DFT results

Crystal & Case & Functional & Fe–N distance to the 6 nearest N neighbors [Å] & Spring constant along the Fe–N axis for each of the 6 nearest N atoms [eV/Å²] \\
\hline
beta-trisilicon tetranitride & Fe at an interstitial site (Fe_{i}), neutral, 2 unpaired electrons & HSE06 & 2.47 & 0.7 \\